Calculated properties

We ran HSE06 on r2SCAN geometries on an O atom (bonded to 1 In, 1 Ga and 2 Zn; 3.19 Å from the defect) at an O vacancy holding one H (charge -1; as H on metal; the missing O was bonded to 2 In and 1 Zn; nearest metals In at 2.0 Å, In at 2.1 Å, Zn at 2.4 Å, Ga at 2.8 Å and Ga at 2.9 Å) in amorphous InGaZnO4 (a-InGaZnO4) (remark: such values missed their lab check; a learned potential made the glass; metals trap two of the electrons, and in HSE06 such forms are almost never as stable as charge +1) and found that its ¹⁷O quadrupolar coupling constant C_Q is -2.89 MHz.

When atomic H adsorbed on Si(100)-(2×1), with one H on each dimer atom (areal density of adsorbates: 0.85 nm⁻²) is calculated with r2SCAN+rVV10 (remark: a bond of the surface opens), the min. d(H–Si), adsorbate H to surface Si is 1.50 Å.

We ran r2SCAN on r2SCAN+rVV10 geometries on a Si atom (in C3H9Si; bonded to 3 C, and to N of the surface) of the adsorbed product of the step N-H* + SiMe3(NMe2) → N-SiMe3* + HNMe2 on NH2-terminated α-cristobalite SiO2(101) (4.9 NH2/nm²) (adsorbed at an areal density of 0.61/nm²) (remark: one of several forms of this termination; the surface is metastable, as it has a lower form; the product may have lower forms) and found that its ground-state QTAIM charge of Si is 2.88 e, its Si Bader charge (core-hole state, incl. hole charge) is 2.17 e and its ΔN_Bader of the adsorbate (core-hole state minus ground state, overestimates charge transfer) is 0.28.

We ran rev-vdW-DF2 on HCl on Ni-terminated δ-Ni2Si(100), axes b < a < c (remark: this method missed its lab check; some starts fell apart, so it may be short-lived) and found that its ΔE_ads (negative for stable adsorption) is -0.49 eV.